Computed values

PBEsol on rescaled r2SCAN geometries gives He trapped at a vacancy of Ti in TiAl3 (space group I4/mmm) (He next to 12 Al) (remark: not checked against measurements) a vacancy trapping energy of interstitial helium neglecting zero-point energy (positive when trapping is favorable) of 2.36 eV and a trapping energy of interstitial helium at the vacancy (positive if trapping is favourable, including r2SCAN zero-point energy) of 2.39 eV.
r2SCAN meta-GGA gives decohesion at a (111) layer of sulfur atoms substituting for iridium in Ir (space group Fm-3m) (S coverage 3.91 atoms nm⁻² or 1 per 4 primitive 1×1 cells of the plane, no net cell charge, cut through a 2.22 Å interlayer gap, S embedded in the bulk before separation) a net Bader charge of sulfur of -0.11 e, a d_min(S-Ir) of 2.242 angstrom and an elongation along the sheet normal of 0.08 angstrom.
PBEsol on r2SCAN geometries predicts that one impact of a neutral 50 eV Xe atom on pristine Si(100) in the p(2×2) asymmetric-dimer structure (perpendicular incidence, nominal impact point 0.1 Å from the topmost Si, incidence axis 0.10 Å from Si in the top layer and 1.82 Å from Si 1.4 Å below that layer, Ts = 0 K, evaluated at the projectile's force maximum) (remark: not checked against measurements; one trajectory, not a mean) has a PE vs. resting slab + distant projectile of 7.83 eV.
r2SCAN ΔSCF predicts that an O atom (of a hydroxyl; neighbours Ga at 1.93 Å (which has 4 O), Ga at 1.95 Å (4 O); H at 0.973 Å; 0.97 Å from the defect) at an O vacancy with two H 3.4 and 5.8 Å away (charge +2; as one H on metal and a hydroxyl; the missing O was bonded to 2 Ga and 1 Zn; the metals nearest to the vacant site are Ga at 1.7 Å, Ga at 2.0 Å, Zn at 2.2 Å, Ga at 3.3 Å and Zn at 3.4 Å) in a-GaZnO (Ga:Zn = 2:1) (remark: a learned potential made the glass; includes a lasting rearrangement of the glass; without the cell's charged background, about 0.2 eV higher per unit of positive charge) has an O 1s binding energy relative to the average for oxygen in the defect-free film of 2.17 eV.
LC-ωPBE-D3(BJ)/SMD//B3LYP-D4 gives the aqueous cleavage of the Si-Si bond of SiF2-Si on an edge of a ten-atom silicon cage capped with H, as on a (100) face (a cluster model of silicon), by water (helped by NH3) (3 extra explicit H2O, [etchant] = 1 M, associative pathway) (remark: this method missed its lab check) a free energy of activation ΔG_act (25 °C, max. rise from reactants or any prior minimum) of 49.9 kJ mol⁻¹ and a log10 of the pseudo-first-order Eyring rate constant per bond in s⁻¹ at 25 °C and 1 mol/L etchant of 4.1.
r2SCAN meta-GGA predicts that 1.4×10²¹ cm⁻³ Sn-doped InAlP2 (P-4m2 host, Al-site dopant fraction 12.5%) (ordered alloy, periodically repeated neutral dopants, lattice constants fixed at the undoped r2SCAN values, no SOC) (remark: not checked against measurements; its carriers are neither clearly free nor bound) has a computed doping-induced band gap change between the host-like band edges of -0.018 eV.
transition-state theory on rev-vdW-DF2//r2SCAN+rVV10 gives the reaction B-N-H* + AlMe3 → B-N-AlMe2* + CH4 (next cycle's ligand exchange; following N-H* + BCl3 → N-BCl2* + HCl and then N-BCl2* + NH3 → N-BCl(NH2)* + HCl and then N-BCl(NH2)* + NH3 → N-B(NH2)2* + HCl; the grafted B is bonded to one NH of the surface) on β-phase Si3N4(0001) at coverages of 6.0 NH2 nm⁻² and 6.0 NH nm⁻² (simulation cell of area 1.50 nm²) (remark: r2SCAN+rVV10 missed its lab check on barriers) a decadic logarithm of the rate of passage over the barrier (s⁻¹ per empty site) starting from gas at 1 Torr and 200 °C of 0.8, a decadic logarithm of the rate of passage over the barrier (s⁻¹ per empty site) starting from gas at 1 Torr and 300 °C of 0.5, a decadic logarithm of the rate of passage over the barrier (s⁻¹ per empty site) starting from gas at 1 Torr and 400 °C of 0.3, a log10 surface reaction rate constant (s⁻¹, from the adsorbed state, 100 °C) of -1.5, a log10 surface reaction rate constant (s⁻¹, from the adsorbed state, 200 °C) of 1.6 and a log10 surface reaction rate constant (s⁻¹, from the adsorbed state, 300 °C) of 3.6.
ωB97M-V//r2SCAN+rVV10 gives the reaction O-H* + AlMe2(OiPr) → O-AlMe(OiPr)* + CH4 (first ligand exchange) on hydroxylated monoclinic HfO2(-111) with 2.3 singly coordinated (terminal) OH, 2.3 bridging OH and 2.3 H2O per nm² (surface supercell of 1.31 nm²) (remark: r2SCAN+rVV10 missed its lab check on barriers; other bonds change too) a forward reaction barrier from the adsorbed state of 0.84 eV.
r2SCAN meta-GGA predicts that As_N-B_Ga in α-GaN (charge 0, Cs symmetry, local vibrational mode: the highest of 5) has a harmonic vibrational frequency shift on substituting ¹⁰B for the defect's ¹¹B of 28.3 cm-1.
r2SCAN meta-GGA predicts that an O atom (bonded to 2 In and 2 Ga; 3.20 Å from the defect) at an O vacancy holding two H (charge 0; as two H on metals; the missing O was bonded to 2 In and 2 Ga; nearest metals In at 1.9 Å, Ga at 2.1 Å, In at 2.1 Å, Ga at 2.9 Å and Ga at 3.4 Å) in a-InGaO (In:Ga = 2:1) (remark: not checked against measurements; a learned potential made the glass; includes a lasting rearrangement of the glass; with the core hole its sign may differ) has an initial-state chemical shift of the O 1s binding energy from its mean in the defect-free film of 0.35 eV and an initial-state O 1s core-level binding energy shift relative to the same atom in the defect-free structure of 0.14 eV.
harmonic transition-state theory on rev-vdW-DF2 gives CCCC* -> CCC* + C* at the Si-terminated tetragonal WSi2 (112) surface (remark: this method missed its lab check on barriers; the surface itself rearranges) a lg(k_fwd/s⁻¹) at 200 °C of -1.9, a lg(k_fwd/s⁻¹) at 300 °C of 0.9, a lg(k_fwd/s⁻¹) at 400 °C of 2.9 and a lg(k_rev/s⁻¹) at 300 °C, site-normalised, unit coverages of 2.5.
binary-encounter-Bethe (BEB) theory on G0W0 levels//ωB97X-D3(BJ) predicts that gaseous AlHPh (name: hydrido(phenyl)aluminium) (remark: not checked against measurements) has a total electron ionization cross section at 50 eV of 17.8 Å², a total electron ionization cross section at 70 eV of 18.2 Å², a total electron ionization cross section at 100 eV of 17.2 Å², a total electron ionization cross section at 200 eV of 13.2 Å², a total electron ionization cross section at 500 eV of 7.56 Å² and a total electron ionization cross section at 1000 eV of 4.53 Å².
CCSD(T)//ωB97X-D3(BJ) predicts that the gas-phase dissociative electron attachment e⁻ + TeCl(NEt2) → Te(NEt2)⁻ + Cl (remark: not checked against measurements) has a minimum energy thermochemically required for the reaction at 0 K of 1.01 eV.
DFT-LDA predicts that rs-GaN with 12.5 cation% Mg and 12.5 cation% Ge (fully relaxed Ga36Mg6Ge6N48 supercell, one special quasi-random structure) (remark: not checked against measurements) has an a-axis lattice constant of 4.190 angstrom.
rev-vdW-DF2 predicts that an ordered monolayer of the phosphonic acid C11H26NO3P (R-PO(OH)2 → RPO3H* + ½ H2, R = 11-aminoundecyl) on bare Co(0001) substrate (areal density 3.17 nm⁻², 1-molecule supercell) has a number of tail bonds in the gauche conformation of 0 per cell, a mean number of adsorbate–substrate bonds of 2 per molecule and an average length of the bonds between the molecule's oxygen and surface cobalt of 2.00 angstrom.
binary-encounter-Bethe (BEB) theory on G0W0 levels//ωB97X-D3(BJ) gives gaseous TaF5(AsH3) (name: (arsine)pentafluorotantalum) (remark: not checked against measurements) a total electron ionization cross section at 12 eV of 0.00740 Å², a total electron ionization cross section at 15 eV of 0.346 Å², a total electron ionization cross section at 20 eV of 2.84 Å², a total electron ionization cross section at 30 eV of 7.32 Å², a total electron ionization cross section at 50 eV of 11.7 Å² and a total electron ionization cross section at 70 eV of 13.4 Å².